Simulation summary

wurtzite-structure AlN containing 4.17 at.% calcium and 4.17 at.% silicon relative to total cations, stress-free, one quasi-random Al44Ca2Si2N48 cell, uniform polarization reversal through the layered hexagonal structure by HSE06 on r2SCAN+rVV10 geometries => calculated band gap Eg (at the transition state) 4.3 eV
polar orthorhombic (Pca21) ZrO2 with La on 6.25% of the cation sites, Gd on 6.25% of the cation sites and compensating vacancies on 3.12% of the O sites, stress-free, one quasi-random Zr28La2Gd2O62 cell by HSE06 on r2SCAN+rVV10 geometries (remark: not checked against measurements; the polar phase is strongly distorted; 4f levels left out) => calculated band gap Eg (counting any defect levels) 5.2 eV
parallel heterobilayer of PtS2 on GaS with AbbA BcA stacking, sites lettered from the bottom, anions in capitals, strained to a common lattice by rev-vdW-DF2 (remark: not checked against measurements) => calculated band gap Eg 1.4 eV
Y-substituted polar orthorhombic Hf0.5Zr0.5O2 with Y on 6.25% of cation sites and 1.56% of the O sites vacant to compensate it, (001) film at -1% biaxial strain, one quasi-random Hf15Zr15Y2O63 cell, uniform polarization reversal with oxygen crossing the cation planes, through Pbcm by HSE06 on r2SCAN+rVV10 geometries => calculated band gap Eg (at the transition state) 4.9 eV
perovskite BaTiO3 with 1 Mg for Ti and 2 Ta for Ti in 8 formula units, lowest arrangement found, stress-free, space group Cm by DFT-PBEsol (remark: not checked against measurements) => calculated band gap Eg 2.2 eV
polar orthorhombic (Pca21) ZrO2 with Gd on 6.25% of the cation sites and compensating vacancies on 1.56% of the O sites, (111) film at 0% biaxial strain, one quasi-random Zr30Gd2O63 cell by DFT-PBEsol (remark: not checked against measurements; 4f levels left out) => calculated band gap Eg (counting any defect levels) 3.5 eV
sphalerite-type AlN with Mg and Ta occupying 8.33% and 4.17% of the cation sublattice, respectively, stress-free, one quasi-random Al42Mg4Ta2N48 cell by DFT-r2SCAN (remark: the same calculation in HSE06 missed its lab check) => calculated band gap Eg (counting any defect levels) 2.1 eV
scandium-doped Hf0.5Zr0.5O2, monoclinic P21/c polymorph, 6.25% cation-site substitution, 1.56% of O sites vacant as compensation, clamped to the polar phase's (111) plane at +3% biaxial strain, in its own lowest orientation, one quasi-random Hf15Zr15Sc2O63 cell by HSE06 on r2SCAN+rVV10 geometries (remark: not checked against measurements) => calculated band gap Eg (counting any defect levels) 5.2 eV
monoclinic HfO2, space group P21/c, with In on 3.12% and Ta on 3.12% of cation sites, stress-free, one quasi-random Hf30InTaO64 cell by DFT-PBEsol (remark: not checked against measurements) => calculated band gap Eg (counting any defect levels) 3.6 eV
polar orthorhombic (Pca21) HfO2, (001) film at +1% biaxial strain by HSE06 on r2SCAN+rVV10 geometries (remark: not checked against measurements) => calculated band gap Eg 6.1 eV
TiO2:Be,H (rutile, 1 Be_Ti + 2 H_i in 8 f.u.), lowest arrangement found, stress-free, space group P1 by HSE06 on r2SCAN+rVV10 geometries (remark: not checked against measurements; the rutile cell is partly reconstructed) => calculated band gap Eg 3.9 eV
tetragonal (P42/nmc) HfO2 doped with 6.25 at.% Si (cation basis), clamped to the polar phase's (001) plane at +1% biaxial strain, in its own lowest orientation, one quasi-random Hf30Si2O64 cell by DFT-PBEsol (remark: not checked against measurements; the tetragonal cell is distorted, and is tetragonal only on average) => calculated band gap Eg (counting any defect levels) 4.5 eV
monoclinic (P21/c) HfO2 with Si on 3.12% of the cation sites and Ti on 3.12% of the cation sites, stress-free, one quasi-random Hf30SiTiO64 cell by DFT-PBEsol (remark: not checked against measurements) => calculated band gap Eg (counting any defect levels) 3.0 eV
polar orthorhombic (Pca21) Hf0.5Zr0.5O2 with La on 6.25% of the cation sites and compensating vacancies on 1.56% of the O sites, stress-free, one quasi-random Hf15Zr15La2O63 cell, uniform polarization reversal with oxygen crossing the cation planes, through Pbcm by HSE06 on r2SCAN+rVV10 geometries => calculated band gap Eg (at the transition state) 5.0 eV
wurtzite-structure Al0.67Sc0.33N with 8.33% of its cation sites occupied by Lu, stress-free, one quasi-random Al28Sc16Lu4N48 cell, uniform polarization reversal through the layered hexagonal structure by HSE06 on r2SCAN+rVV10 geometries => calculated band gap Eg (at the transition state) 2.5 eV
HfO2 (polar orthorhombic, Pca2_1) co-doped with Al on 3.12% and Sc on 3.12% of cation sites, with charge-compensating vacancies on 1.56% of the O sublattice, stress-free, one quasi-random Hf30AlScO63 cell, uniform polarization reversal through the tetragonal structure by HSE06 on r2SCAN+rVV10 geometries => calculated band gap Eg (at the transition state) 5.8 eV
lanthanum-doped Hf0.5Zr0.5O2, monoclinic P21/c polymorph, 12.5% cation-site substitution, 3.12% of O sites vacant as compensation, clamped to the polar phase's (001) plane at 0% biaxial strain, in its own lowest orientation, one quasi-random Hf14Zr14La4O62 cell by HSE06 on r2SCAN+rVV10 geometries (remark: not checked against measurements) => calculated band gap Eg (counting any defect levels) 5.2 eV
charge-compensated Gd-doped tetragonal HfO2 (P42/nmc) with Gd on 12.5% of cation sites and vacancies on 3.12% of O sites, clamped to the polar phase's (001) plane at -2% biaxial strain, in its own lowest orientation, one quasi-random Hf28Gd4O62 cell by DFT (LDA) (remark: not checked against measurements; the tetragonal cell is distorted, and is tetragonal only on average; 4f levels left out) => calculated band gap Eg (counting any defect levels) 4.2 eV
anatase TiO2, (112) film at -2% biaxial strain, space group C2/c by DD-PBE0 on r2SCAN+rVV10 geometries (remark: not checked against measurements) => calculated band gap Eg 3.5 eV
layered hexagonal (held flat) Al0.67Sc0.33N with La on 16.7% of the cation sites, clamped to the wurtzite phase's (0001) plane at -1% biaxial strain, one quasi-random Al24Sc16La8N48 cell by DFT-r2SCAN (remark: the same calculation in HSE06 missed its lab check) => calculated band gap Eg (counting any defect levels) 1.9 eV
wz-ZnO with Mg on 25% of all cation sites, ordered into alternate cation layers along c, stress-free, Zn36Mg12O48 cell by DFT (LDA) (remark: the same calculation in HSE06 missed its lab check) => calculated band gap Eg (counting any defect levels) 1.3 eV
titanium-doped ZrO2 in the polar Pca2_1 phase, Ti on 6.25% of cation sites, (001) film at +2% biaxial strain, one quasi-random Zr30Ti2O64 cell by HSE06 on r2SCAN+rVV10 geometries (remark: not checked against measurements) => calculated band gap Eg (counting any defect levels) 4.8 eV
layered hexagonal (held flat) GaN with Y on 8.33% of the cation sites, clamped to the wurtzite phase's (0001) plane at +1% biaxial strain, one quasi-random Ga44Y4N48 cell by DFT-PBEsol (remark: the same calculation in HSE06 missed its lab check) => calculated band gap Eg (counting any defect levels) 1.6 eV
zinc blende GaN with Nd on 33.3% of the cation sites, stress-free, one quasi-random Ga32Nd16N48 cell by DFT (LDA) (remark: the same calculation in HSE06 missed its lab check; 4f levels left out) => calculated band gap Eg (counting any defect levels) 1.6 eV